PtPdAuIn (space group Pmm2), (001) biaxial strain, ε = +0.5%; PBEsol; DOS within ~0.2 eV of EF: 0.294 states/eV per atom; mean magnitude of the group velocity on the Fermi surface: 8.154 10⁵ m/s
Ag3As (space group Pmm2), -1% biaxial strain in the (001) plane; PBEsol; DOS within ~0.2 eV of EF: 0.305 states/eV per atom; mean magnitude of the group velocity on the Fermi surface: 7.627 10⁵ m/s; energy difference ΔE with respect to the unstrained lattice: 1.320 meV atom⁻¹; mean biaxial stress (tension positive): -1.121 GPa
InGaNAs (space group R3m), +2.25% shear strain between [0001] and [1-100]; r²SCAN+rVV10; DOS within ~0.2 eV of EF: 0.308 states/eV per atom
LuAl5 (space group P6/mmm); PBE; DOS within ~0.2 eV of EF: 0.548 states/eV per atom